compound, symmetry, method, calculated E_g [eV]
LaScS2, R3m, rSCAN, 0.00